Simulation summary

monoclinic magnesium wolframate (No. 15) was studied in r²SCAN, where its effective electron mass in the b direction equals 2.2 m0, its me*[001] equals 5.7 m0 and its effective electron mass along a* equals 46 m0.